- antimony interstitial in methylated silica glass (SiCOH) with two methyls per three silicon atoms, total cell charge 0, mean over cells of the lowest-energy site: PBEsol on r²SCAN geometries (remark: not checked against measurements; the glass is a bond-switching model) solution energy relative to bulk Sb 2.36 eV, solution energy relative to a free Sb atom -0.74 eV